DFT-PBE predicts that tetragonal HfZr3O8 (P-4m2) (-1% uniaxial strain parallel to [001]) has a strain energy per atom of 0.999 meV/atom and a stress along the uniaxial loading direction (positive for tension) of -2.616 GPa.
MACE-MPA-0 (machine-learned potential) predicts that monoclinic Mg4ZnCdO6 (Pm) (+1% equibiaxial strain in (001), other strain components zero) has a strain energy per atom of 2.267 meV/atom and a mean biaxial stress (tension positive) of 3.400 GPa.
PET-OMAD-S (machine-learned potential) gives rhombohedral Ti3Nb2CN4 (R3m) (-2% uniaxial strain parallel to [0001]) a strain energy per atom of 3.610 meV/atom and a stress along the uniaxial loading direction (positive for tension) of -5.687 GPa.
DFT-PBE gives Hf2Zr3O10 (I4/mmm) (+2% biaxial strain in the (001) plane) (remark: doubtful) a strain energy per atom of 15.39 meV/atom.